polar orthorhombic (Pca21) HfO2 with La on 6.25% of the cation sites and H on 3.12% of the anion sites, stress-free, one quasi-random Hf30La2O62H2 cell by r2SCAN+rVV10 → mean net Bader charge of La 2.12 e, mean net Bader charge of Hf 2.72 e, mean net Bader charge of O -1.36 e, mean net Bader charge of H -0.63 e
4H-CSi, Ru$_{\mathrm{Si}}$ defect, polytype 4H, site Si_h, q = +1, unpaired electrons: 1, carrier scattering excluded, direction-averaged by PBEsol (partly with r2SCAN force constants) + T-matrix and Boltzmann transport (remark: the same calculation in r2SCAN missed its lab check on dopants that give free carriers; the defect's scattering is probably a little low; leaves out scattering by the defect's spin or reorientation; rough, as its electronic state depends on the k-points; the force constants are rough; sensitive to a small gap between the defect's levels) → threshold defect concentration (10% decrease in lattice thermal conductivity κ$_{lat}$, 300 K) 1.1e+18 cm⁻³, threshold defect concentration (50% decrease in lattice thermal conductivity κ$_{lat}$, 300 K) 3.8e+19 cm⁻³
oxygen interstitial near the heterointerface of an amorphous Al$_{2}$O$_{3}$ film on amorphous In$_{3}$GaZn$_{2}$O$_{8}$, 1.5 Å deep in the amorphous Al$_{2}$O$_{3}$ measured from interface #2, number of bonds: 2 to O for charge +2 e, 2 to Al and 1 to Ga for charge -2 e by HISS (remark: one site in one model; not converged with the cell's size; its depth differs with its charge; the same calculation in HSE06 missed its lab check) → E(+2/+1) − E$_{V}$, with E$_{V}$ of amorphous In$_{3}$GaZn$_{2}$O$_{8}$ 0.79 eV
amorphous InGaZnO$_{4}$ surface at a coverage of 6.9 OH per nm², C atom (in C6H19N3OTa; bonded to 3 H and N; one of 6 alike) of the adsorbed product of the step O-Ta(NMe2)4* + H2O → O-Ta(NMe2)3(OH)* + HNMe2 (earlier: Ta(NMe2)5 binds at O-H and loses NMe2 as HNMe2), adsorbed at an areal density of 0.86/nm² by r2SCAN on r2SCAN+rVV10 geometries (remark: one small patch, and a learned potential made the glass; the surface is metastable, as it has a lower form; the product may have lower forms) → Bader charge on C in the ground state 0.28 e, net Bader charge of the core-ionized carbon atom, core-hole charge included -0.79 e, Bader electrons gained by the adsorbate upon core-hole creation (overestimates the charge transfer) 0.14, CLS_max − CLS_min for C 1s over like atoms (initial state) 0.35 eV
amorphous In-Zn-O with In:Zn = 2:1, In atom (neighbours O at 2.06, 2.07, 2.13, 2.17 and 2.30 Å; nearest metal In at 3.19 Å; 2.55 Å from the defect) at interstitial H (charge +1; as a hydroxyl; nearest metals In at 2.6 Å, In at 2.6 Å, In at 2.9 Å, In at 3.4 Å and In at 3.5 Å) by r2SCAN ΔSCF (remark: not checked against measurements; a learned potential made the glass; without the cell's charged background, about 0.2 eV higher per unit of positive charge) → In 3d BE shift vs. mean In BE of the defect-free film -0.15 eV
O vacancy with 2 H atoms added near the interface between Si$_{4}$O$_{5}$N$_{2}$ and Si(001), d$_{int}$ = 0.6 Å (in a-Si$_{4}$O$_{5}$N$_{2}$, from interface #1) by HSE06 hybrid DFT (remark: one site in one model; not checked against measurements) → binding energy (positive if bound) relative to 2 separate atoms of interstitial H 4.3 Å into the amorphous Si4O5N2 (Fermi level at the VBM of Si) 3.01 eV, binding energy (positive if bound) relative to 2 separate atoms of interstitial H 4.3 Å into the amorphous Si4O5N2 (Fermi level at mid-gap of Si) 4.13 eV, binding energy (positive if bound) relative to 2 separate atoms of interstitial H 4.3 Å into the amorphous Si4O5N2 (Fermi level at the CBM of Si) 3.37 eV
free-standing slab model of the (011) surface of polar orthorhombic Pmn2_1 HfO$_{2}$ containing 5 cation layers, indexed on a 3.4 × 5.1 × 3.8 Å cell, at -3% biaxial strain, bare, faces named by its polarization as cut by r2SCAN+rVV10 (remark: not checked against measurements; the film left that phase as it relaxed, and what it became depends on the search) → excess stress per surface in the direction of the 6.61 Å cell edge (positive values tensile) 5.81 N/m, half the slab's total excess 2D stress perpendicular to the 6.61 Å lattice vector (tensile positive) 3.91 N/m, absolute excess shear stress per surface along the 6.61 Å lattice vector 1.44 N/m
c-AsB, Be$_{\mathrm{B}}$–As$_{\mathrm{B}}$ center, charge +1, atom: Be with 4 As at 2.12 to 2.13 Å, part of the defect by r2SCAN ΔSCF (remark: such values missed their lab check, which had only other elements; one k-point can split like atoms by about 0.3 eV; functionals differ on Be's initial-state shifts) → Be 1s initial-state CLS vs. Be_B (q = -1) 0.91 eV, final-state component of the Be 1s CLS (vs. Be_B with q = -1) 0.00 eV
alpha-Al2O3 (R-3c), C on Al's site next to Cl on O's site, charge +1, spin 1/2, about C1 symmetry, nucleus: C with 3 O at 1.35 to 1.41 Å, part of the defect and with the most spin by HSE06 hybrid DFT → isotropic ¹³C hyperfine coupling constant 607 MHz, axial component b of the carbon-13 hyperfine tensor (A∥ = a + 2b) 78.2 MHz, spin density integrated over the atom's Voronoi cell 0.689 electrons, s-projected spin magnetization within the atom's PAW sphere 0.091 electrons, integrated p spin density inside the atomic PAW sphere 0.395 electrons
amorphous In-Zn oxide (In:Zn = 1:3), O atom (neighbours Zn at 1.87 Å (which has 3 O), Zn at 2.02 Å (4 O), Zn at 2.08 Å (4 O), In at 2.26 Å (5 O); 1.49 Å from the defect) at an O vacancy (charge +2; the missing O was bonded to 1 In and 3 Zn; nearest metals Zn at 2.1 Å, Zn at 2.1 Å, In at 2.5 Å, Zn at 2.8 Å and In at 3.3 Å), 1 eV broadening, energy scale calibrated to ZnO's measured peak by LAK with a full core hole on r2SCAN geometries (remark: not checked against measurements; a learned potential made the glass) → absolute height of the 1st of 4 peaks in the oxygen K-edge absorption spectrum 1.34 Mb, σ$_{abs}$ at O K-edge peak 2 of 4 0.70 Mb, O K-edge XANES peak cross-section (peak 3 of 4) 0.44 Mb, O K-edge NEXAFS peak height (absolute cross section, 4th of 4 peaks) 0.47 Mb
Ta (Im$\bar{3}$m, no. 229), random substitution of tantalum by iridium, 12.0 defects per 100 lattice sites, static lattice, directionally averaged by LDA + Kubo-Greenwood on PBEsol geometries → residual (zero-temperature) resistivity 28.6 uOhm cm, ρ$_{res}$/c (c = defect concentration) 2.4 μΩ cm per % of sites
HCl-covered Cu$_{2}$O(111) (4.8 HCl/nm², initially bare), A = 1.24 nm² per surface cell by r2SCAN+rVV10 (remark: a rebuilt layer, which a real surface needn't reach) → q_O from Bader analysis before modification, averaged over surface O that will bond to 1 added H -1.08 e, mean QTAIM (Bader) atomic charge of surface O in the modified surface, 1 added H attached -1.21 e, pre-modification average O–Cu back-bond distance (bonds that remain unbroken) at surface O sites that bind 1 added H 1.800 Å, mean bond distance from surface O carrying 1 added H to its back-bonded Cu neighbours, intact bonds, after modification 1.859 Å